Calculated properties

Task: estimate the r2SCAN result for breithauptite (nickel monoantimonide) (P6$_3$/mmc) (biaxial ε$_∥$ = -2%, (0001) plane).
Answer: DOS near E$_F$ (about ±0.2 eV) 0.399 states/eV per atom, average Fermi velocity 7.156 10⁵ m/s, E(ε) − E(0) 10.29 meV atom⁻¹ and average in-plane stress (tensile positive) -4.966 GPa

Q: What does MS2 give for Mo$_5$WNb (Fmm2) (+1.6% strain along [001], no Poisson relaxation)?
A: The DOS near E$_F$ (about ±0.2 eV) is 0.503 states/eV per atom.

Q: What does LDA give for HfWTe$_4$ (P-6m2)?
A: The DOS near E$_F$ (about ±0.2 eV) is 0.283 states/eV per atom.

Task: estimate the WC result for Cu$_3$PTe$_4$ (I-42m) (biaxial ε$_∥$ = +1%, (100) plane).
Answer: DOS near E$_F$ (about ±0.2 eV) 0.267 states/eV per atom

Q: What does PBEsol give for ZrNb2N3 (P-3m1) (on the lattice of TaNb2N3)?
A: The DOS near E$_F$ (about ±0.2 eV) is 0.420 states/eV per atom.

Q: What does rev-vdW-DF2 give for NiTi (P21/m) (-4.5% biaxial strain in the (010) plane)?
A: The DOS near E$_F$ (about ±0.2 eV) is 0.795 states/eV per atom, the average Fermi velocity is 1.902 10⁵ m/s, the E(ε) − E(0) is 34.45 meV atom⁻¹ and the average in-plane stress (tensile positive) is -9.598 GPa.

Task: estimate the LAK result for SnPd (Pnma) (biaxial ε$_∥$ = -2%, (100) plane).
Answer: DOS near E$_F$ (about ±0.2 eV) 0.225 states/eV per atom

Task: estimate the WC result for rock-salt TaC (Fm-3m) (-2.4% biaxial strain in the (001) plane, other dimensions held).
Answer: DOS near E$_F$ (about ±0.2 eV) 0.308 states/eV per atom and average Fermi velocity 9.708 10⁵ m/s

Q: What does r2SCAN give for AlGa$_3$N$_2$AsP (Cm) (biaxial ε$_∥$ = +1.5%, (010) plane)?
A: The DOS near E$_F$ (about ±0.2 eV) is 0.077 states/eV per atom.

Task: estimate the PBE result for HfNbB2 (Pmn21).
Answer: DOS near E$_F$ (about ±0.2 eV) 0.341 states/eV per atom

Task: estimate the LDA result for LiCNi$_3$ (Pm-3m).
Answer: DOS near E$_F$ (about ±0.2 eV) 0.934 states/eV per atom, DOS spin polarization near E$_F$ 9.72 % and largest atomic spin magnetic moment 0.095 μ_B

Task: estimate the PBEsol result for WAs (I4$_1$md).
Answer: DOS near E$_F$ (about ±0.2 eV) 0.628 states/eV per atom and average Fermi velocity 4.110 10⁵ m/s